With TASK, we obtain for Se replacing O in a sheet of LaOAt (on 1 of 8 sublattice sites) an ionisation energy of 6.18 eV.
Calculations on a (100)-oriented surface of Ba2ThS6 (P4_2/nmc) (8.2-Å-thick slab) with HSE06 hybrid DFT yield an electron affinity χ of 3.11 eV.
Calculations on a 2D form of Bi3SbS2Te4 (Pm) (number of layers: 1) with HSE06+D3 (remark: doubtful) yield an electron affinity χ of 4.38 eV.
With N12, we obtain for a (100)-oriented surface of YCuBi2 (P4/nmm) (6.7-Å-thick slab) a vacuum work function of 3.71 eV.
With r2SCAN meta-GGA, we obtain for a (100)-oriented surface of Sn4PSe3 (I4/mmm) (8.7-Å-thick slab) a ⟨dNN⟩ of 2.790 Å, a slab thickness between the outermost nuclei of 5.785 Å and a shortest interatomic contact of 2.467 Å.
Calculations on a (110)-oriented surface of YZrCo2 (P4/mmm) (6.8-Å-thick slab) with DFT (PBEsol) yield a vacuum work function of 3.70 eV.
With HSE06 hybrid DFT, we obtain for Co replacing Zn in spinel ZnGa2O4 (Fd-3m) (on 1 of 4 sublattice sites) a unit-cell edge length a of 8.339 Å, a mean dopant-site bond length (CN = 4) of 1.981 Å and a relative change in volume per atom of 0.110 %.
With HSE12+SOC, we obtain for a (100)-oriented surface of ScAlGe (C2/m) (4.1-Å-thick slab) (remark: doubtful: it includes the strain energy of another functional's geometry) an E_surf of 1.11 J m-2.
Calculations on the (11-20) surface of LaTlSeTe (R3m) (6.7 Å film) with PET-MAD-S 1.6 (machine-learned potential) yield an E_surf of 0.62 J m-2.
With r²SCAN+D3(BJ), we obtain for the (11-20) surface of BaCaPt2Ga2 (P-3m1) (8.8 Å film) a vacuum work function of 3.03 eV.
With DFT (PBEsol), we obtain for Fe7InN2 (Fm-3m) a DOS within ~0.4 eV of EF of 1.164 states/eV per atom, a spin polarisation of the electronic states near the Fermi level of -29.15 % and a maximum spin magnetic moment on a single atom of 3.010 μB.
With r2SCAN meta-GGA, we obtain for RuCo6 (R-3) a unit-cell edge length a of 6.691 Å, a c-axis length of 6.197 Å, a D_calc of 9.426 g/cm3, a ⟨dNN⟩ of 2.484 Å and a shortest interatomic contact of 2.474 Å.